## MgHfPd2 (Fm-3m), Zr substituting for Hf, 1 in 8
PET-OMat-S (machine-learned potential) results
substitution energy: 0.04 eV

## Ge3P4 (P-43m), Ge-site Si, 1 of 24 replaced
DFT (PBEsol) results
substitution energy: -0.35 eV

## Cs4HCl2Br (P2/m), Cs-site Ba (next to 2 Br, 3 Cl and 1 H), 1 of 16 replaced
HSE06 hybrid DFT results
remark: doubtful: it includes the strain energy of another functional's geometry
substitution energy: 0.85 eV

## TiHfCN (Pmm2), Ti-site Sn (next to 2 C and 4 N), 1 of 8 replaced
rev-vdW-DF2 results
remark: doubtful: it includes the strain energy of another functional's geometry
substitution energy: 6.50 eV

## Ta2RhC (R-3m), Ta-site Nb, 1 of 14 replaced
DFT (PBEsol) results
substitution energy: 0.14 eV

## delta′-NbN, Nb-site In, 1 of 18 replaced
rev-vdW-DF2 results
remark: doubtful: it includes the strain energy of another functional's geometry
substitution energy: 5.06 eV

## V4ZnGeC2 (P-6m2), C-site N, 1 of 8 replaced
SevenNet-0 (machine-learned potential) results
substitution energy: -0.90 eV

## Cu3Au-type VPt3, Pt-site Rh, 1 of 24 replaced
r2SCAN meta-GGA results
remark: doubtful
substitution energy: 0.11 eV